DFT results

[r²SCAN (VASP, relaxed, repeats: 2x1x1)] B migration along the Si⁰-Si¹⁺-O path at the Si(110)/SiO2 interface in the +1 charge state (model E, entry 47, Si-Si bond length 2.34 Å, Si-O-Si bond angle 145°): formation energy (references: atom in bulk crystalline Si, host with the same charge) = 2.25 eV